| compound | symmetry | theory | remark | DOS within ~0.2 eV of E_F [states/eV per atom] | ⟨v_F⟩ [10⁵ m/s] |
|---|---|---|---|---|---|
| orthorhombic VNi | Cmmm, no. 65 | HSE | doubtful: it relaxed to a cell whose proportions differ from the given one's by over 8% | 0.650 | 3.450 |